Relaxed structures from a DFT study of an O vacancy near the interface of SiO2 on Si(111)

They can include metastable forms and reference structures, such as a clean host or a free molecule. Learned potentials proposed many of the starting structures, and made any amorphous part.

A periodic cell (H12O169Si364, charge +1, net moment 1 μB), relaxed in HSE06:
545
Lattice="11.5491 13.3358 0 -11.5491 13.3358 0 -0.2515 0.7446 30.4363" pbc="T T T"
Si -2.011 3.623 0.564
Si -1.991 16.943 0.551
Si -0.104 0.292 0.703
Si -5.949 10.34 0.691
Si -1.962 10.26 0.688
Si 1.85 10.273 0.741
Si 5.594 10.345 0.672
Si -3.929 13.539 0.67
Si -0.096 13.602 0.676
Si 7.605 13.551 0.655
Si 0.037 20.249 0.734
Si 3.748 20.267 0.737
Si -1.973 23.605 0.658
Si 1.849 23.624 0.727
Si 1.962 3.464 0.757
Si 0.016 6.906 0.809
Si 3.786 6.917 0.803
Si -7.769 13.735 0.8
Si 3.789 13.736 0.811
Si 1.955 16.793 0.766
Si -5.866 16.941 0.849
Si 5.672 16.941 0.846
Si -3.95 6.856 0.869
Si -3.932 20.196 0.866
Si 7.583 9.18 1.345
Si -0.087 2.517 1.445
Si -3.963 9.175 1.354
Si -9.697 12.529 1.448
Si 1.86 12.52 1.446
Si -3.891 15.802 1.404
Si -0.084 15.827 1.44
Si 7.646 15.806 1.41
Si 1.902 5.725 1.517
Si -1.955 5.802 1.505
Si -7.801 9.155 1.514
Si -0.058 9.15 1.524
Si 3.758 9.157 1.527
Si -5.873 12.528 1.51
Si -1.995 12.474 1.483
Si 5.678 12.525 1.513
Si 9.541 12.481 1.467
Si -1.929 19.138 1.464
Si 1.895 19.06 1.497
Si -0.063 22.487 1.481
Si -5.863 19.146 1.639
Si 5.65 19.158 1.603
Si -7.724 15.845 1.77
Si 3.821 15.846 1.779
Si 7.614 9.169 3.747
Si -0.079 2.503 3.821
Si -3.936 9.169 3.753
Si -9.703 12.506 3.817
Si -1.994 12.486 3.839
Si 1.851 12.504 3.82
Si 9.544 12.487 3.824
Si -3.897 15.811 3.792
Si -0.077 15.826 3.82
Si 7.643 15.813 3.795
Si -1.959 19.139 3.825
Si -0.077 22.488 3.83
Si -1.975 5.805 3.855
Si 1.875 5.78 3.874
Si -7.78 9.155 3.858
Si -0.071 9.155 3.864
Si 3.777 9.16 3.871
Si -5.857 12.502 3.862
Si 5.691 12.5 3.865
Si 1.869 19.116 3.856
Si 5.677 19.165 3.929
Si -5.851 19.157 3.957
Si -7.756 15.83 4.057
Si 3.79 15.831 4.063
Si -3.917 4.701 4.609
Si 1.855 8.026 4.621
Si -5.84 8.071 4.631
Si -2.018 8.052 4.589
Si 5.716 8.07 4.636
Si -7.788 11.386 4.627
Si -3.924 11.373 4.606
Si -0.066 11.385 4.624
Si 3.763 11.389 4.642
Si 7.622 11.37 4.604
Si -1.99 14.709 4.621
Si 9.556 14.71 4.609
Si -3.891 18.032 4.612
Si -0.061 18.031 4.645
Si -2.015 21.382 4.577
Si 1.844 21.359 4.605
Si -0.075 24.717 4.602
Si -0.062 4.703 4.656
Si 3.782 4.724 4.746
Si -9.725 14.707 4.661
Si -5.801 14.706 4.673
Si 1.826 14.703 4.668
Si 5.743 14.705 4.678
Si 3.774 18.064 4.739
Si -2.006 21.383 6.949
Si -3.919 4.712 6.964
Si -0.069 4.713 7.001
Si 1.854 8.043 6.972
Si -5.841 8.069 6.984
Si -2.01 8.057 6.953
Si 5.712 8.067 6.988
Si -7.782 11.381 6.984
Si -3.916 11.375 6.969
Si -0.072 11.386 6.98
Si 3.769 11.387 7.002
Si 7.628 11.369 6.965
Si -9.72 14.704 7.013
Si -5.819 14.702 7.015
Si -1.995 14.713 6.984
Si 1.832 14.704 7.022
Si 5.724 14.703 7.019
Si 9.55 14.71 6.969
Si -3.899 18.045 6.968
Si -0.067 18.041 6.995
Si 1.846 21.371 6.957
Si -0.08 24.715 6.958
Si 3.78 4.721 7.066
Si 3.775 18.059 7.061
Si -2.002 3.6 7.746
Si -3.922 6.941 7.75
Si -0.081 6.952 7.742
Si -0.079 20.274 7.748
Si 1.835 23.591 7.74
Si -0.095 0.252 7.78
Si 1.846 3.596 7.79
Si 3.784 6.957 7.775
Si -5.845 10.288 7.769
Si -1.991 10.271 7.766
Si 1.842 10.263 7.766
Si 5.704 10.282 7.779
Si -7.771 13.603 7.768
Si -3.904 13.587 7.783
Si -0.089 13.593 7.799
Si 3.777 13.608 7.794
Si 7.641 13.584 7.77
Si -5.818 16.936 7.758
Si -1.991 16.933 7.773
Si 1.847 16.932 7.793
Si 5.719 16.935 7.769
Si -3.92 20.273 7.755
Si 3.778 20.294 7.768
Si -1.996 23.601 7.754
Si -2.005 3.607 10.09
Si 1.846 3.6 10.132
Si 3.78 6.949 10.118
Si -3.92 6.952 10.105
Si -0.079 6.964 10.095
Si -5.843 10.291 10.125
Si -1.987 10.281 10.132
Si 1.834 10.262 10.123
Si 5.706 10.28 10.137
Si -7.774 13.599 10.127
Si -3.915 13.592 10.136
Si 7.627 13.586 10.118
Si 11.448 13.585 10.134
Si -5.814 16.935 10.097
Si -1.993 16.941 10.124
Si 1.849 16.939 10.137
Si 5.722 16.937 10.111
Si -3.923 20.28 10.115
Si -0.071 20.277 10.108
Si 3.778 20.286 10.109
Si -1.994 23.608 10.119
Si 1.827 23.583 10.092
Si -0.094 13.595 10.155
Si 3.773 13.611 10.16
Si -0.096 2.487 10.869
Si -1.99 5.837 10.858
Si 1.84 5.843 10.864
Si -7.778 9.174 10.864
Si -3.912 9.178 10.898
Si 3.77 9.168 10.891
Si -9.711 12.462 10.867
Si -5.844 12.506 10.938
Si 1.838 12.479 10.91
Si 5.705 12.495 10.936
Si 9.523 12.483 10.948
Si -7.745 15.843 10.859
Si -3.905 15.816 10.904
Si -0.078 15.826 10.909
Si 7.641 15.809 10.882
Si 3.792 15.857 10.905
Si -5.849 19.151 10.878
Si -1.995 19.175 10.884
Si 1.859 19.168 10.897
Si 5.704 19.164 10.867
Si -3.91 22.505 10.909
Si -0.091 22.482 10.934
Si -0.081 9.162 10.96
Si -2.014 12.489 10.966
Si -0.096 2.485 13.205
Si -1.978 5.839 13.2
Si 1.822 5.85 13.208
Si 3.769 9.167 13.234
Si -9.721 12.443 13.208
Si 7.65 15.806 13.226
Si -7.734 15.852 13.197
Si -5.861 19.134 13.228
Si -1.99 19.182 13.232
Si 5.71 19.166 13.209
Si 3.77 22.51 13.199
Si -3.906 9.187 13.254
Si -0.098 9.164 13.349
Si -5.852 12.514 13.307
Si -2.04 12.501 13.337
Si 1.826 12.473 13.262
Si 5.699 12.499 13.301
Si 9.494 12.493 13.318
Si -3.899 15.817 13.256
Si -0.069 15.832 13.252
Si 3.803 15.892 13.253
Si 1.87 19.172 13.252
Si -3.897 22.509 13.272
Si -0.103 22.476 13.311
Si -9.674 14.706 13.804
Si -3.892 4.709 13.909
Si 5.712 8.036 13.918
Si -5.844 8.066 13.921
Si 1.888 14.725 13.939
Si -0.073 4.704 13.986
Si -7.783 11.371 14.024
Si 3.764 11.374 14.035
Si 5.706 14.751 14.023
Si -3.904 18.05 13.969
Si -7.832 18.075 14.001
Si -0.069 18.062 14.001
Si 1.874 21.392 14.021
Si -0.127 24.716 14.04
Si -2.038 8.016 14.1
Si 1.873 8.046 14.06
Si -0.117 11.406 14.12
Si -1.978 14.739 14.101
Si 9.561 14.728 14.099
Si -5.833 14.761 14.074
Si 3.802 18.115 14.106
Si -2.032 21.355 14.148
Si -3.961 11.374 14.157
Si 7.583 11.36 14.175
Si -9.637 14.662 16.081
Si 5.752 8.015 16.236
Si -5.836 8.081 16.235
Si 7.679 18.01 16.223
Si -0.061 4.7 16.33
Si 1.939 14.734 16.251
Si -3.887 18.025 16.302
Si -0.034 18.075 16.338
Si 1.847 8.068 16.437
Si -7.81 11.354 16.372
Si 3.733 11.365 16.383
Si -5.841 14.777 16.447
Si 5.703 14.761 16.365
Si -7.894 18.029 16.373
Si 1.885 21.403 16.365
Si -0.183 24.713 16.389
Si -2.079 7.95 16.481
Si -0.177 11.429 16.497
Si 9.586 14.743 16.486
Si -1.96 14.77 16.478
Si 3.84 18.172 16.507
Si 7.538 11.329 16.595
Si -4.002 11.357 16.562
Si -2.043 21.31 16.562
Si -11.497 13.627 17.032
Si -7.771 13.593 17.032
Si 1.914 16.958 16.968
Si 1.756 3.425 17.09
Si -4.105 6.802 17.143
Si -0.063 6.903 17.146
Si 3.855 6.966 17.085
Si 1.765 10.316 17.135
Si 3.813 13.596 17.096
Si 5.788 17.001 17.123
Si -5.891 17.083 17.055
Si 1.752 23.632 17.077
Si -1.967 3.676 17.216
Si 5.546 10.123 17.223
Si -3.914 13.646 17.192
Si 7.593 13.644 17.157
Si 0.043 13.724 17.16
Si -1.955 17.025 17.215
Si -4.035 20.148 17.248
Si -0.008 20.275 17.164
Si -5.966 10.184 17.26
Si -2.078 10.166 17.267
Si 3.87 20.455 17.272
Si -2.052 23.535 17.308
H -7.87 13.617 18.507
H 3.806 13.58 18.577
O -11.005 13.8 18.602
O -6.057 17.697 18.614
O 1.536 2.995 18.684
O -4.644 6.476 18.692
O 6.084 17.242 18.733
O 1.575 23.663 18.702
O 5.215 9.684 18.821
O 1.684 10.338 18.774
O -3.98 13.757 18.83
O 7.407 13.846 18.779
O 0.375 14.009 18.76
O -1.848 3.903 18.854
O 4.493 7.074 18.924
O -2.105 9.846 18.89
O -6.219 9.878 18.882
O -1.955 17.272 18.858
O -4.533 19.853 18.859
O 4.152 20.85 18.874
O -1.983 23.366 18.958
Si -5.91 19.125 19.33
H 1.97 19.446 19.42
Si 0.634 20.085 19.407
Si 0.11 6.79 19.471
Si -10.363 14.974 19.512
O 0.439 16.575 19.623
Si 6.525 18.523 19.631
Si 4.615 8.599 19.845
Si -6.984 8.781 19.833
H 1.15 5.818 19.888
Si 0.931 15.044 19.862
O -1.352 6.265 20.008
O 0.556 8.26 20.042
Si -0.849 17.502 20.028
Si 1.618 9.477 20.128
O 7.924 11.677 20.127
O 2.524 14.876 20.116
O -0.407 19.056 20.146
O 0.75 21.561 20.109
Si 1.635 22.929 20.129
Si -2.071 4.809 20.19
Si -3.439 13.244 20.242
Si 8.006 13.287 20.153
O -9.032 14.429 20.245
O 3.123 8.878 20.336
O -3.323 11.648 20.269
O 9.533 13.757 20.308
O -3.661 4.885 20.44
Si -2.615 10.21 20.374
Si -2.651 23.749 20.376
O 3.186 22.663 20.463
O -2.001 13.889 20.554
O 0.098 1.913 20.666
O 5.284 18.73 20.661
O -6.377 18.828 20.817
O -3.66 9.177 21.014
O -3.543 22.555 21.002
O 5.572 8.438 21.138
O -6.077 8.495 21.16
O 1.077 23.97 21.212
O 1.204 10.533 21.282
O 0.343 14.639 21.295
O -1.359 10.162 21.362
O -4.419 13.719 21.391
O 7.196 13.869 21.385
Si 10.623 14.228 21.394
O -1.487 17.072 21.446
O -1.441 4.166 21.51
O -6.806 14.707 21.534
O 4.755 14.761 21.461
O -1.529 24.085 21.462
Si 3.165 14.944 21.612
Si -8.401 14.797 21.677
Si -0.99 13.932 21.807
O -0.149 26.252 21.913
Si 6.778 9.12 22.045
Si -0.131 24.642 22.023
Si -4.884 9.146 22.066
Si -0.153 10.906 22.094
O -8.839 16.304 22.084
O -0.59 12.447 22.236
O 2.765 16.397 22.2
Si 5.177 18.833 22.275
Si -5.548 14.194 22.391
Si 5.979 14.203 22.35
Si -6.367 18.878 22.429
O -5.251 10.624 22.617
O 6.349 10.567 22.597
O 9.965 15.108 22.59
O 1.383 19.986 22.557
O -4.935 6.106 22.664
O 1.491 7.109 22.722
O 2.642 13.831 22.691
O -4.859 19.37 22.701
Si -1.15 3.324 22.844
O -8.924 13.787 22.835
O 3.911 19.714 22.794
Si -1.124 16.514 22.926
H 0.513 20.237 22.864
O 3.997 6.518 22.957
O -1.531 14.928 22.973
O 5.156 17.414 23.039
H 0.716 7.51 23.118
O 0.397 3.345 23.197
O 5.522 12.899 23.157
O 0.42 16.75 23.232
O -6.462 17.451 23.161
O -5.981 12.986 23.337
O -4.954 15.355 23.327
O 6.5 15.258 23.437
O -4.354 21.689 23.418
Si 1.96 3.387 23.463
O -4.467 8.399 23.461
O 0.034 10.37 23.58
Si 1.976 16.708 23.582
Si 2.525 19.612 23.643
O 0.01 24.209 23.555
Si 2.558 6.404 23.716
Si 6.032 11.547 23.841
Si -5.516 11.562 23.903
O 2.34 4.842 23.956
Si -4.537 6.879 24.008
Si -4.449 20.194 24.022
O -1.855 3.997 24.114
O -1.86 17.342 24.072
Si -5.542 16.581 24.171
Si 5.968 16.586 24.154
O 2.419 18.105 24.205
Si 2.254 13.967 24.27
Si -9.278 14.069 24.4
O 0.75 13.459 24.529
O -3.144 6.294 24.616
O 2.295 15.535 24.643
O -9.175 15.665 24.614
O -3.062 19.631 24.645
O 4.824 10.984 24.744
O -10.798 13.648 24.684
O -6.741 11.051 24.812
O 7.297 11.801 24.831
O 7.23 17.336 24.792
O -4.303 17.37 24.808
O 2.309 10.726 24.944
O -4.217 11.733 24.869
H -1.688 13.031 24.92
H 9.86 13.138 24.884
Si 0.738 10.397 25.017
O 2.318 20.5 24.986
Si 0.709 23.944 24.974
O 2.289 24.233 24.962
Si -2.914 4.733 25.056
Si -2.875 18.06 25.067
O 5.797 19.937 25.058
O -5.675 19.956 25.069
O 2.391 7.019 25.206
O 3.287 13.14 25.191
O -8.245 13.264 25.343
O 0.558 22.388 25.317
O -6.474 16.116 25.398
O 4.973 16.248 25.376
O 0.595 8.883 25.491
Si 3.54 11.579 25.521
Si -8.01 11.681 25.589
Si -0.392 12.986 25.586
Si -0.438 26.436 25.637
O 0.025 11.464 25.989
O 0.002 24.921 26.046
Si 1.44 21.283 26.09
Si 1.481 7.807 26.278
Si 7.52 11.984 26.432
Si -4.011 11.945 26.466
O -2.465 4.64 26.607
O -2.405 17.938 26.605
Si 5.734 19.617 26.648
Si -5.763 19.584 26.652
O 7.519 13.54 26.848
O -2.612 11.263 26.919
O 8.912 11.279 26.871
O -4.037 13.509 26.862
O -0.441 13.909 26.898
Si 5.092 16.619 26.943
O 10.964 13.995 26.959
Si -6.434 16.56 26.954
O -5.73 18.018 27.019
O 0.317 20.475 26.957
O 0.337 7.011 27.116
O 3.76 11.428 27.121
O 5.825 18.06 27.053
O -4.524 7.067 27.169
O 6.345 11.258 27.235
O -7.789 11.472 27.18
O -4.445 20.31 27.181
O 2.45 21.91 27.188
O 4.433 6.799 27.293
O 2.468 8.5 27.348
O -5.191 11.221 27.262
O 4.355 20.14 27.266
O -7.891 16.649 27.612
O 3.654 16.697 27.642
O 5.923 15.47 27.696
O -0.615 3.172 27.817
O -0.937 9.324 27.826
O -5.608 15.453 27.773
O -3.038 15.706 27.784
O 8.492 15.744 27.808
O -0.584 16.422 27.774
O -0.935 22.712 27.797
Si -2.133 3.713 27.896
O -9.977 15.14 27.932
Si -2.089 16.991 27.884
O -6.697 9.235 28.039
O 4.896 9.236 28.048
Si -6.546 10.835 28.007
Si 5.003 10.841 27.987
Si -4.226 14.66 27.978
Si 7.303 14.692 27.958
Si 0.031 14.945 28.027
O 1.624 15.101 27.952
Si 3.74 21.411 28.026
Si -0.024 1.683 28.056
Si 3.822 8.044 28.095
Si -2.238 10.249 28.121
Si -0.635 21.134 28.096
Si -2.259 23.608 28.077
O -2.116 7.026 28.164
Si -0.673 7.744 28.157
O -2.062 20.383 28.175
O -3.488 22.562 28.244
Si -3.606 7.627 28.336
O -3.487 9.234 28.315
Si -3.564 20.954 28.33
Si -8.85 15.984 28.716
Si 2.717 15.988 28.734
O -2.341 4.424 29.341
O -2.286 17.711 29.325
O -2.105 24.444 29.447
O -0.444 1.097 29.498
O -2.053 11.093 29.481
O -6.476 11.359 29.522
O 5.048 11.374 29.502
O -4.196 14.058 29.47
O 7.298 14.091 29.453
O -0.429 14.368 29.465
O 0.052 20.983 29.541
O 3.374 21.002 29.532
O 2.009 3.833 29.6
O -0.023 7.622 29.616
O 3.511 7.612 29.6
O -8.041 14.918 29.639
O 1.99 17.154 29.611
O -4.318 7.214 29.706
H 1.605 10.973 29.686
O 3.549 14.938 29.655
O -4.293 20.571 29.701
H 1.614 24.337 29.672
H -6.281 17.728 29.807
H 5.256 17.705 29.803
